Simulation summary

DFT (r2SCAN) gives Hf4BCS2 in P2/m a shortest Hf–C distance of 2.31 Å, a shortest Hf–B distance of 2.33 Å and a shortest Hf–S distance of 2.67 Å.

DFT (r2SCAN) predicts that MnTi5Se10 in P-1 has a shortest Ti–Se distance of 2.51 Å and a shortest Mn–Se distance of 2.63 Å.

r²SCAN+rVV10 predicts that RbCuSe4 in P212121 has a Se–Se nearest-neighbor distance of 2.37 Å, a shortest Cu–Se distance of 2.38 Å and a shortest Rb–Se distance of 3.43 Å.

r²SCAN+U gives Fe4O21As3 in Cmm2 an O–O nearest-neighbor distance of 1.20 Å, a shortest As–O distance of 1.67 Å and a shortest Fe–O distance of 1.85 Å.

DFT (r2SCAN) gives BaPb3Ti4O12 in Pmm2 a shortest Ti–O distance of 1.75 Å, a shortest Pb–O distance of 2.48 Å and a shortest Ba–O distance of 2.76 Å.

DFT (r2SCAN) gives In2Mg5Ca in Immm a shortest Mg–In distance of 2.93 Å and a shortest Ca–In distance of 3.31 Å.

r²SCAN+rVV10 gives Lu2Te3 in Fddd a shortest Lu–Te distance of 3.00 Å.

DFT (r2SCAN) predicts that Au2PtCa8 in C2/m has a shortest Ca–Pt distance of 2.78 Å and a shortest Ca–Au distance of 2.96 Å.

DFT (r2SCAN) gives Cd13Cs in Fm-3c a Cd–Cd nearest-neighbor distance of 2.90 Å and a shortest Cs–Cd distance of 4.04 Å.

r²SCAN+rVV10 gives C6H4IN3 in Cmce a shortest H–N distance of 1.02 Å, a shortest C–H distance of 1.09 Å, a C–C nearest-neighbor distance of 1.22 Å, a shortest C–N distance of 1.32 Å and a shortest C–I distance of 1.98 Å.

DFT (r2SCAN) predicts that YPdZn in Cmcm has a shortest Pd–Zn distance of 2.70 Å and a shortest Y–Pd distance of 2.89 Å.

DFT (r2SCAN) predicts that NaLiFe2P2 in P4mm has a shortest Fe–P distance of 2.32 Å, a shortest Na–P distance of 2.80 Å and a shortest Li–P distance of 2.81 Å.

r²SCAN+rVV10 gives Rb2PaI5F in I4mm a shortest Pa–F distance of 2.06 Å, a shortest Pa–I distance of 2.98 Å and a shortest Rb–I distance of 4.00 Å.

r²SCAN+rVV10 gives Sn2Ba6OS in Fm-3m a shortest Ba–O distance of 2.70 Å, a shortest Ba–S distance of 2.98 Å and a shortest Ba–Sn distance of 4.02 Å.

r²SCAN+rVV10 gives Rb2NaCdCl5 in Cmc21 a shortest Na–Cl distance of 2.56 Å, a shortest Cd–Cl distance of 2.58 Å and a shortest Rb–Cl distance of 3.13 Å.

DFT (r2SCAN) gives Ir2YP2 in P4/nmm a shortest Ir–P distance of 2.33 Å and a shortest Y–P distance of 3.08 Å.

DFT (r2SCAN) gives Sr3Cu2In3 in C2/m a Cu–Cu nearest-neighbor distance of 2.61 Å, a shortest Cu–In distance of 2.64 Å, a shortest Sr–Cu distance of 2.98 Å and a shortest Sr–In distance of 3.44 Å.

DFT (r2SCAN) predicts that Zn5IrTi2 in Pbam has a shortest Ti–Ir distance of 2.59 Å and a Zn–Zn nearest-neighbor distance of 2.64 Å.

DFT (r2SCAN) predicts that InPt5Mg4 in P4/mmm has a shortest Mg–Pt distance of 2.73 Å and a shortest Pt–In distance of 2.84 Å.

r²SCAN+rVV10 predicts that MnNaCsS3 in Cmcm has a shortest Mn–S distance of 2.17 Å, a shortest Na–S distance of 2.66 Å and a shortest Cs–S distance of 3.38 Å.

r²SCAN+rVV10 predicts that (NH4)2C8O4F4 in C2/m has a shortest H–N distance of 1.03 Å, a shortest C–O distance of 1.25 Å, a shortest C–F distance of 1.34 Å and a C–C nearest-neighbor distance of 1.39 Å.

r²SCAN+U+rVV10 gives KFe2PdCl8 in C2/m a shortest Fe–Cl distance of 2.18 Å, a shortest Pd–Cl distance of 2.42 Å and a shortest K–Cl distance of 3.10 Å.

DFT (r2SCAN) gives IrTlTeO6 in Imma a shortest Ir–O distance of 1.90 Å, a shortest Te–O distance of 1.92 Å and a shortest Tl–O distance of 3.01 Å.

DFT (r2SCAN) predicts that ordered IrSn0.75Ge0.25 in Pm has a shortest Ir–Ge distance of 2.53 Å and a shortest Ir–Sn distance of 2.61 Å.

r²SCAN+rVV10 predicts that Sn4AuTe5 in I4/mmm has a shortest Au–Te distance of 2.89 Å and a shortest Sn–Te distance of 3.02 Å.

r²SCAN+rVV10 predicts that Sn2GaSb in I-42d has a shortest Ga–Sn distance of 2.64 Å and a shortest Sn–Sb distance of 2.86 Å.

r²SCAN+U+rVV10 predicts that MoF4 in Fmmm has a shortest Mo–F distance of 1.88 Å.

r²SCAN+rVV10 gives C4H10N8O6Sr in P-1 a shortest O–H distance of 0.97 Å, a shortest C–H distance of 1.08 Å, a shortest C–O distance of 1.25 Å, a N–N nearest-neighbor distance of 1.25 Å, a shortest C–N distance of 1.30 Å and a shortest Sr–O distance of 2.56 Å.

r²SCAN+rVV10 gives Pb2AgNaCl6 in R3 a shortest Ag–Cl distance of 2.66 Å, a shortest Na–Cl distance of 2.71 Å and a shortest Pb–Cl distance of 2.86 Å.

DFT (r2SCAN) predicts that Zn2Zr5Sb in I4/mcm has a Zn–Zn nearest-neighbor distance of 2.64 Å, a shortest Zr–Zn distance of 2.85 Å and a shortest Zr–Sb distance of 3.01 Å.

r²SCAN+rVV10 gives NpPtCsS3 in Cmcm a shortest Pt–S distance of 2.36 Å, a shortest Np–S distance of 2.71 Å and a shortest Cs–S distance of 3.48 Å.

r²SCAN+rVV10 gives HgAc2S4 in C2/m a shortest Hg–S distance of 2.32 Å and a shortest Ac–S distance of 2.88 Å.